First-principles data

Ru(CH2CHCH2)2(cod) adsorbed on Ru(0001) precovered with 10.1 H per nm² (1.59 nm² cell, cod: 1,5-cyclooctadiene) was studied in RPBE//rev-vdW-DF2 (remark: the same calculation in rev-vdW-DF2 missed its lab check on clean surfaces; it may split as it lands; the search may have missed a lower arrangement of the layer), where its adsorption energy relative to that on the clean surface (positive = destabilized) equals 0.09 eV.
N₂H₄/Mo(110) with 2.3 EtCp nm⁻² preadsorbed (1.75 nm² cell) was studied in r2SCAN+rVV10//rev-vdW-DF2 (remark: the same calculation in rev-vdW-DF2 missed its lab check on clean surfaces; the clean surface's cell may differ in width), where its adsorption energy relative to that on the clean surface (positive = destabilized) equals 0.75 eV.
Within optB88-vdW//rev-vdW-DF2, COOH/Rh(211) with 1.7 EtCp nm⁻² preadsorbed (1.78 nm² cell) (remark: the same calculation in rev-vdW-DF2 missed its lab check on clean surfaces; the clean surface's cell may differ in width) is found to have an adsorption energy relative to that on the clean surface (positive = destabilized) of -0.19 eV.
SiH₄/IrSi(011) (b < a < c setting, Si-terminated) with 8.9 Cl/nm² preadsorbed (1.57 nm² cell) was studied in rev-vdW-DF2 (remark: this method missed its lab check on clean surfaces; an adsorbed state may be short-lived), where its adsorption energy relative to that on the clean surface (positive = destabilized) equals 0.05 eV.
Within optB88-vdW//rev-vdW-DF2, Co(acac)2 adsorbed on Co/Si-terminated CoSi(100) precovered with 1.9 acac per nm² (1.56 nm² cell, acac: acetylacetonate) (remark: the same calculation in rev-vdW-DF2 missed its lab check on clean surfaces; it binds differently on the clean surface) is found to have an adsorption energy relative to that on the clean surface (positive = destabilized) of 1.72 eV.
Within rev-vdW-DF2, Al(CH₃)₂Cl on aluminum-terminated RuAl(100) with a pre-existing acetylacetonate (acac) coverage of 2.5 per nm² (1.61 nm² cell, acac: acetylacetonate) (remark: this method missed its lab check on clean surfaces; the clean surface's cell may differ in width; it binds differently on the clean surface) is found to have an adsorption energy relative to that on the clean surface (positive = destabilized) of -0.06 eV.
Within rev-vdW-DF2, SiH₃SiH₂SiH₂ adsorbed on the C₆H₆-precovered, Si-terminated C54-TiSi₂(111) surface (1.7 C₆H₆/nm²) (1.82 nm² cell) (remark: this method missed its lab check on clean surfaces; an adsorbed state may be short-lived; the clean surface's cell may differ in width) is found to have an adsorption energy relative to that on the clean surface (positive = destabilized) of -0.19 eV.
Within rev-vdW-DF2, Al(CH₃)₂Cl adsorbed on the CH₃O-precovered Al-terminated Al₃Ta(110) surface (8.6 CH₃O/nm²) (1.4 nm² cell) (remark: this method missed its lab check on clean surfaces; an adsorbed state may be short-lived; the layer has a lower arrangement that the search missed; it binds differently on the clean surface) is found to have an adsorption energy relative to that on the clean surface (positive = destabilized) of 1.04 eV.
Within optB88-vdW//rev-vdW-DF2, Si2Cl6 adsorbed on Si-terminated Mo3Si(110) precovered with 5.9 Br per nm² (1.35 nm² cell) (remark: the same calculation in rev-vdW-DF2 missed its lab check on clean surfaces; it binds differently on the clean surface) is found to have an adsorption energy relative to that on the clean surface (positive = destabilized) of 0.15 eV.
Within RPBE//rev-vdW-DF2, Al(CH₃)₃ on NiAl(110) (Al/Ni termination) precovered by 1-dimethylamino-2-propoxide at 1.2 per nm² (1.64 nm² cell, dmap: 1-dimethylamino-2-propoxide) (remark: the same calculation in rev-vdW-DF2 missed its lab check on clean surfaces; the layer rearranges into a lower form than its reference; the search may have missed a lower arrangement of the layer; the clean surface's cell may differ in width; it binds differently on the clean surface) is found to have an adsorption energy relative to that on the clean surface (positive = destabilized) of -0.02 eV.
Ir(hfac)(CO)2 adsorbed on Ir(211) precovered with 5.5 H per nm² (1.82 nm² cell, hfac: hexafluoroacetylacetonate) was studied in RPBE//rev-vdW-DF2 (remark: the same calculation in rev-vdW-DF2 missed its lab check on clean surfaces; an adsorbed state may be short-lived), where its adsorption energy relative to that on the clean surface (positive = destabilized) equals 1.44 eV.
Within RPBE//rev-vdW-DF2, adsorbed Ni(CO)₄ on NiSi(111) (mixed Ni/Si termination, CH₃ precoverage 3.5 nm⁻²) (1.16 nm² cell) (remark: the same calculation in rev-vdW-DF2 missed its lab check on clean surfaces; an adsorbed state may be short-lived; it binds differently on the clean surface) is found to have an adsorption energy relative to that on the clean surface (positive = destabilized) of -0.26 eV.
TiBr₄ adsorbed on an aluminum-terminated Al₃Ti(110) slab precovered with 7.1 bromine atoms per nm² (1.4 nm² cell) was studied in r2SCAN+rVV10//rev-vdW-DF2 (remark: the same calculation in rev-vdW-DF2 missed its lab check on clean surfaces; the surface itself rearranges; may include the slab's own magnetism; the program warned about an electronic state; the layer has a lower arrangement that the search missed; may include a further rebuilding of the surface; it binds differently on the clean surface), where its adsorption energy relative to that on the clean surface (positive = destabilized) equals 2.00 eV.
Within r2SCAN+rVV10//rev-vdW-DF2, SiH₃SiH₂SiH₂ on Ru/Si-terminated CsCl-type RuSi(110) precovered with 12.3 O atoms per square nanometre (0.97 nm² cell) (remark: the same calculation in rev-vdW-DF2 missed its lab check on clean surfaces; the surface itself rearranges; the layer rearranges into a lower form than its reference; an adsorbate has partly split; the search may have missed a lower arrangement of the layer; may include a further rebuilding of the surface) is found to have an adsorption energy relative to that on the clean surface (positive = destabilized) of 3.28 eV.
Within r2SCAN+rVV10//rev-vdW-DF2, adsorbed AlH(CH₃)₂ on Al₃Sc(111) (mixed Al/Sc termination, CH₃ precoverage 8.6 nm⁻²) (1.16 nm² cell) (remark: the same calculation in rev-vdW-DF2 missed its lab check on clean surfaces; an adsorbed state may be short-lived; it binds differently on the clean surface) is found to have an adsorption energy relative to that on the clean surface (positive = destabilized) of 1.21 eV.
HI on Si-terminated tetragonal WSi₂(112) with 14.5 preadsorbed F atoms per nm² (1.24 nm² cell) was studied in RPBE//rev-vdW-DF2 (remark: the same calculation in rev-vdW-DF2 missed its lab check on clean surfaces; the surface itself rearranges; the layer rearranges into a lower form than its reference; an adsorbed state may be short-lived; the layer has a lower arrangement that the search missed; may include a further rebuilding of the surface), where its adsorption energy relative to that on the clean surface (positive = destabilized) equals 0.04 eV.